Within DFT (PBEsol), TaAgCo2 (P4/mmm) is found to have an average Fermi velocity of 4.273 10⁵ m/s, a Hill-averaged shear modulus G_H of 108.0 GPa, a Young's modulus E in the Hill approximation of 280.3 GPa, an elastic modulus C11 of 352.9 GPa, an elastic modulus C12 of 139.0 GPa and an elastic modulus C13 of 196.5 GPa.

Within DFT (PBEsol), AuIn2 (P-3m1, no. 164) (remark: doubtful) is found to have an average Fermi velocity of 10.64 10⁵ m/s.

Within DFT (PBEsol), L12 Pt3Ag (remark: doubtful) is found to have an average Fermi velocity of 4.034 10⁵ m/s.

NiCu (R-3m, no. 166) (same cell size and shape as IrCu) was studied in DFT (PBEsol), where its average Fermi velocity equals 2.923 10⁵ m/s and its maximum spin magnetic moment on a single atom equals 0.330 μB.

Within rev-vdW-DF2, Ir3Pb (Pm-3m) (remark: doubtful) is found to have an average Fermi velocity of 2.119 10⁵ m/s.

Within RPBE, AgNiCuBi (P3m1, no. 156) (same cell size and shape as AgAuCuBi) (remark: doubtful) is found to have an average Fermi velocity of 5.760 10⁵ m/s.

Within DFT (PBEsol), Zn2HgSn (Cm, no. 8) (remark: doubtful) is found to have an average Fermi velocity of 9.594 10⁵ m/s.

TiPd3 (Pm-3m, no. 221) (same cell size and shape as TiRh3) was studied in r2SCAN meta-GGA, where its average Fermi velocity equals 2.852 10⁵ m/s.

Within DFT (PBEsol), LiRh (P-6m2, no. 187) (same cell size and shape as LiPt) (remark: doubtful) is found to have an average Fermi velocity of 3.195 10⁵ m/s.

Within LDA (VWN), Sb (Pm-3m, no. 221) is found to have an average Fermi velocity of 16.15 10⁵ m/s.

zinc blende WN was studied in DFT (PBEsol) (remark: doubtful), where its average Fermi velocity equals 4.728 10⁵ m/s.

hcp Zn (P6_3/mmc, no. 194) was studied in WC+SOC, where its average Fermi velocity equals 14.57 10⁵ m/s.

Within DFT (PBE), DyTlSeTe (R3m, no. 160) is found to have an average Fermi velocity of 0.723 10⁵ m/s and a maximum spin magnetic moment on a single atom of 4.717 μB.

AuGaSeTe (P4/mmm, no. 123) was studied in optB86b-vdW, where its average Fermi velocity equals 7.077 10⁵ m/s.

Within DFT (PBE), TiTaRu2 (Fm-3m, no. 225) (external pressure of 6 GPa) is found to have an average Fermi velocity of 3.529 10⁵ m/s.

rock salt InP (Fm-3m, no. 225) was studied in rVV10 (remark: doubtful), where its average Fermi velocity equals 7.040 10⁵ m/s.